Calculated properties

amorphous TiO$_2$ with 4.1 OH per 100 Å² of surface, reaction SiMe3(NMe2) → SiMe3* + NMe2* (SiMe3(NMe2) = (dimethylamino)trimethylsilane), simulation cell cross-section 1.46 nm²
functional: r2SCAN+rVV10
remark: one patch of a glass that a learned potential made
atoms-in-molecules (AIM) charge of the reacting Ti atom at the transition state: 2.33 e
atoms-in-molecules (AIM) charge of the reacting O atom at the transition state: -1.31 e
atoms-in-molecules (AIM) charge of the reacting Si atom at the transition state: 3.00 e
atoms-in-molecules (AIM) charge of the reacting N atom at the transition state: -1.29 e